Computed values

- KCuTe (P6$_{3}$/mmc, hexagonal), Pb atom occupying a Cu lattice site, site fraction 1/8: DD-RSH-CAM (remark: doubtful) calculated maximum bandgap in the neighbourhood of the Fermi energy 0.961 eV, calculated highest occupied to lowest unoccupied eigenvalue gap 0.000 eV, total magnetic moment per cell 0.000 μ_B, largest local spin magnetic moment μ$_{spin}$ 0.000 μ_B
- NiCu$_{3}$ (Pmmn, orthorhombic), (001)-oriented surface, 12.9-Å-thick slab: PBEsol E$_{vac}$ − E$_{F}$ 4.91 eV
- Sn2NiF6, sheet: N12 largest local spin magnetic moment μ$_{spin}$ 1.625 μ_B
- SrPdSb (P$\bar{6}$m2, hexagonal), (11$\bar{2}$0)-oriented surface, 9.1-Å-thick slab: PET-OMat-S (machine-learned potential) surface formation energy 0.75 J m⁻²